* bcc niobium metal, substitutional hafnium dopant, substituted fraction x = 1/32: r²SCAN substitutional energy 0.2 eV
* Hf₄CrN₅ (I4/m), phosphorus incorporated on the nitrogen sublattice (next to 2 Cr and 4 Hf), substituted fraction x = 1/15: GGA-PBEsol substitutional energy 3.0 eV